First-principles data

* mercury selenide (HgSe) [Pmn21, No. 31]: hybrid DFT (HSE06) (remark: doubtful: it includes the strain energy of another functional's geometry) enthalpy of formation -0.20 eV atom⁻¹; vs expt.: HgSe (sphalerite, F-43m): formation enthalpy -59.413 kJ/mol (298 K)
* TiV3 [Cmcm]: DFT-LDA (remark: doubtful: it includes the strain energy of another functional's geometry) enthalpy of formation 0.08 eV atom⁻¹
* PbGe3O8 [P2]: SCAN (remark: doubtful: it includes the strain energy of another functional's geometry) enthalpy of formation -1.56 eV atom⁻¹
* Ta3Sn [Pm-3n]: DFT (r2SCAN) enthalpy of formation -0.07 eV atom⁻¹
* GaIn3P2Sb2 [Amm2, No. 38]: PET-MAD-S 1.6+D3(BJ) (machine-learned potential) enthalpy of formation -0.22 eV atom⁻¹
* LuCuO3 [R-3c]: DFT (r2SCAN) enthalpy of formation -2.18 eV atom⁻¹
* Al2As3Ga3Sb2 [Cm, No. 8]: DFT (PBEsol) enthalpy of formation -0.25 eV atom⁻¹
* Sr3CaPd4P4 [Pmm2]: MACE-MPA-0 (machine-learned potential) enthalpy of formation -1.01 eV atom⁻¹
* CdHgMg4Se6 [P1, No. 1]: hybrid DFT (HSE06) enthalpy of formation -1.12 eV atom⁻¹
* AsO6SbSr [P312, No. 149]: MACE-MPA-0 (machine-learned potential) enthalpy of formation -2.01 eV atom⁻¹
* AsBaMnPRh [C2221, No. 20]: DFT (PBEsol) enthalpy of formation -0.83 eV atom⁻¹
* InLaSe2TeZn [Pm, No. 6]: AM05 (remark: doubtful: it includes the strain energy of another functional's geometry) enthalpy of formation -0.95 eV atom⁻¹
* Ta5Te4 [I4/m, No. 87]: MACE-MPA-0 (machine-learned potential) enthalpy of formation -0.18 eV atom⁻¹
* CoSb2-type iridium pernitride: DFT-LDA (remark: doubtful: it includes the strain energy of another functional's geometry) enthalpy of formation -0.32 eV atom⁻¹
* NaAgPbSe2 [P2/c]: DFT (r2SCAN) enthalpy of formation -0.64 eV atom⁻¹
* InSrZn2 [R3m, No. 160]: PET-OMat-S (machine-learned potential) enthalpy of formation -0.24 eV atom⁻¹
* MgS2Te2Zn3 [Pm, No. 6]: PET-OMat-S (machine-learned potential) enthalpy of formation -0.68 eV atom⁻¹
* Ca3Ge4Ir2 [C2/m, No. 12]: vdW-DF3-opt2 (remark: doubtful: it includes the strain energy of another functional's geometry) enthalpy of formation -0.68 eV atom⁻¹
* CdSe2Tl2 [Pbam, No. 55]: DFT (r2SCAN) enthalpy of formation -0.40 eV atom⁻¹
* BCGa2Zr8 [P422, No. 89]: DFT-LDA enthalpy of formation -0.41 eV atom⁻¹
* ordered Ge0.5Si0.5O2 [Pmmm, No. 47]: AM05 (remark: doubtful: it includes the strain energy of another functional's geometry) enthalpy of formation -2.12 eV atom⁻¹
* Bi2Ti [I4/mcm, No. 140]: r2SCAN+rVV10 (remark: doubtful: it includes the strain energy of another functional's geometry) enthalpy of formation -0.18 eV atom⁻¹
* TiZnZr4 [Cmmm, No. 65]: DFT (r2SCAN) enthalpy of formation -0.03 eV atom⁻¹
* As4Ga4HgS [R3m, No. 160]: MACE-MPA-0 (machine-learned potential) enthalpy of formation -0.32 eV atom⁻¹
* Ta3Nb4C2N5 [P3m1]: DFT (r2SCAN) enthalpy of formation -1.06 eV atom⁻¹
* Cs4IrO4 [C2/m, No. 12]: DFT-LDA (remark: doubtful: it includes the strain energy of another functional's geometry) enthalpy of formation -1.60 eV atom⁻¹
* Au4CoRu4 [I4/mmm, No. 139]: hybrid DFT (HSE06) (remark: doubtful) enthalpy of formation 0.23 eV atom⁻¹
* Ag2AuF6Ga [C2/m, No. 12]: WC (remark: doubtful: it includes the strain energy of another functional's geometry) enthalpy of formation -1.54 eV atom⁻¹
* LaRuSn3 [I4mm, No. 107]: optPBE-vdW (remark: doubtful: it includes the strain energy of another functional's geometry) enthalpy of formation -0.45 eV atom⁻¹
* LaZnGa3 [P21/m]: DFT (r2SCAN) enthalpy of formation -0.47 eV atom⁻¹
* Al5Co2Cu2Pt [C2/m, No. 12]: BEEF-vdW enthalpy of formation -0.45 eV atom⁻¹
* CdZn4SeTe4 [Imm2]: DFT (PBEsol) enthalpy of formation -0.44 eV atom⁻¹